Simulation summary

Sr<sub>2</sub>AgGeSi<sub>2</sub> in Fmmm, orthorhombic, Al<sub>Si</sub> defect, 1 in 8
functional: HSE
substitution energy E<sub>sub</sub>: 0.39 eV

Ru<sub>4</sub>Rh<sub>5</sub> in I4/mmm, tetragonal, Pd<sub>Rh</sub> defect (next to 8 Rh and 4 Ru), 1 in 15
functional: optB88-vdW
remark: doubtful: it includes the strain energy of another functional's geometry
substitution energy E<sub>sub</sub>: 0.20 eV

ScTi<sub>3</sub>Fe<sub>8</sub> in R3m, rhombohedral, Mo<sub>Fe</sub> defect (site 1 of 4), 1 in 24
functional: GGA-PBEsol
remark: doubtful
substitution energy E<sub>sub</sub>: 0.88 eV

Fr<sub>2</sub>CrSe<sub>2</sub> in Ibam, orthorhombic, Li<sub>Cr</sub> defect, 1 in 6
functional: mBEEF
remark: doubtful: it includes the strain energy of another functional's geometry
substitution energy E<sub>sub</sub>: -1.72 eV

tetragonal InTe in I4/mcm, tetragonal, Lu<sub>In</sub> defect (10-fold site), 1 in 16
functional: r²SCAN
remark: doubtful: the cell's symmetry or starting geometry may have kept it from a lower structure
substitution energy E<sub>sub</sub>: -0.86 eV

Ca<sub>3</sub>PtPd<sub>2</sub>Ni<sub>6</sub> in C2/m, monoclinic, Au<sub>Ni</sub> defect, 1 in 18
functional: r²SCAN
substitution energy E<sub>sub</sub>: -0.69 eV

chalcopyrite CuAlS2 in I-42d, O substituting for S, 1 in 16
functional: r²SCAN
substitution energy E<sub>sub</sub>: -1.96 eV

Sr<sub>4</sub>GeTeI<sub>2</sub> in P2/m, monoclinic, Sb<sub>Ge</sub> defect, 1 in 4
functional: r²SCAN
substitution energy E<sub>sub</sub>: -1.16 eV

RbTe in Pbam, orthorhombic, Sr<sub>Rb</sub> defect, 1 in 16
functional: r²SCAN
substitution energy E<sub>sub</sub>: -0.26 eV

Ta3Al2C in P4132, P substituting for C, 1 in 4
functional: mBEEF
remark: doubtful
substitution energy E<sub>sub</sub>: 0.77 eV

WO<sub>3</sub> in Pm-3m, cubic, Re<sub>W</sub> defect, 1 in 8
functional: r²SCAN+rVV10
remark: doubtful
substitution energy E<sub>sub</sub>: 1.93 eV

ordered Cd<sub>0.125</sub>Zn<sub>0.875</sub>S in Pm, monoclinic, Se<sub>S</sub> defect (site 6 of 8), 1 in 16
functional: DFT-LDA
remark: doubtful: it includes the strain energy of another functional's geometry
substitution energy E<sub>sub</sub>: 0.57 eV

Ga<sub>3</sub>Al<sub>3</sub>PAs<sub>5</sub> in Pmm2, orthorhombic, Zn<sub>Ga</sub> defect (next to 3 As and 1 P), 1 in 6
functional: GGA-PBEsol
substitution energy E<sub>sub</sub>: 0.86 eV

SrPtCuZn in R3m, rhombohedral, Hg<sub>Zn</sub> defect, 1 in 8
functional: r²SCAN+D3(BJ)-ATM
substitution energy E<sub>sub</sub>: 0.61 eV

YPt<sub>3</sub>P in Pm, monoclinic, S<sub>P</sub> defect, 1 in 6
functional: HSE
substitution energy E<sub>sub</sub>: 1.46 eV

In<sub>3</sub>Ga<sub>2</sub>P<sub>4</sub>As in Cm, monoclinic, Sn<sub>Ga</sub> defect (site 2 of 2), 1 in 6
functional: BEEF-vdW
remark: doubtful: it includes the strain energy of another functional's geometry
substitution energy E<sub>sub</sub>: 1.05 eV